Calculated properties

the reaction cyclo[CH(SiCl2)CHCHCHCH]* → (Cp)* + SiCl2* on Si-terminated IrSi(011) (axes b < a < c); RPBE//rev-vdW-DF2; forward activation barrier from the adsorbed reactant 1.09 eV
the fourth transition state in the aqueous cleavage of the Ge-O bond of Ge(OH)F2-OGe(OH)3 (a cluster model of GeO2) by HF, 3 further explicit waters, etchant at 1 mol/L, associative path; at this point: H transfer; ωB97M-V/SMD//B3LYP-D4; Wiberg bond index (WBI) for the Ge-O bond to the departing group 0.32; q_IAO(central Ge) 1.82 e; leaving-oxygen IAO charge -0.77 e